First-principles data

crystal	space group	functional	remark	result
ordered Cs1.5K0.5AuAs0.5P0.5	Pm	r²SCAN	-	shortest bond length from Au to its first coordination sphere 2.389 angstrom; d_max from Au to its first coordination shell 2.510 angstrom
SnAuPd4	C2/m	r²SCAN	-	shortest bond length from Au to its first coordination sphere 2.814 angstrom; d_max from Au to its first coordination shell 2.906 angstrom
Ga4In2AuAgLa2	C2	r²SCAN	-	shortest bond length from Au to its first coordination sphere 2.492 angstrom; d_max from Au to its first coordination shell 2.707 angstrom
δ-SnAu	-	r²SCAN	doubtful: the k-mesh, or the interpolation on it, may be too coarse	shortest bond length from Au to its first coordination sphere 2.791 angstrom
Au2Pt	C2/m	r²SCAN	-	shortest bond length from Au to its first coordination sphere 2.843 angstrom; d_max from Au to its first coordination shell 2.914 angstrom